Calculated properties

In₂GaAlN₄ (Cm), +2% uniaxial strain along [100], other dimensions held by HSE06@PBE => computed band gap 1.61 eV
In₆P₅As (Pm), +3% biaxial strain in the (001) plane, other dimensions held by PET-OMAD-S (machine-learned potential) => energy relative to the unstrained cell 20.84 meV/atom, mean in-plane stress, positive in tension 3.981 GPa
NbW₃S₈ (Cm) by r²SCAN+D3(BJ) => volume 18.1 Å³ per atom
Ba₃Ti₂SnO₉ (Cmmm), -1% biaxial strain in the (001) plane by PBE => volume 13.5 Å³ per atom
ordered Ge₀.₈₇₅Si₀.₁₂₅ (Cmm2), +2% biaxial strain in the (001) plane by PET-OMat-S (machine-learned potential) => volume 24.2 Å³ per atom
AgCuAl2 (R3m), +2% biaxial strain in the (11-20) plane by PBE => volume 15.9 Å³ per atom
La₂PdPtSi₄ (Amm2) by PBEsol => density of states within about 0.2 eV of the Fermi level 0.355 states/eV per atom
ordered Ta₀.₆Nb₀.₄C (C2/m), +2% biaxial strain in the (001) plane, other dimensions held by MACE-MPA-0 (machine-learned potential) => energy relative to the unstrained cell 22.89 meV/atom, mean in-plane stress, positive in tension 15.33 GPa